Simulation summary

- barium magnesium phosphide (Ba2MgP2) (Cmc2_1, orthorhombic), (100) slab, slab thickness = 6.6 Å: HSE06 theoretical band gap Eg 0.70 eV